Simulation summary

KLaTi2O6 in P4/mmm by DFT-PBEsol → calculated smallest direct gap 2.010 eV